First-principles data

Q: What does DD-PBE0 give for hydrogen interstitial in a-InGaZnO4 (realization no. 1 of the 168-atom cell, electron chemical potential at the CBM, atomic reference ½H2) (remark: a learned potential made the glass; the activation energy is too high, to judge by measurements; the highest saddle's energy is only estimated)?
A: The lowest formation energy plus long-range migration barrier (charge +1) is 0.79 eV.